Simulation summary

According to r²SCAN, orthorhombic Y₂CaO₄ (Pnma) has an ε(0) of 23.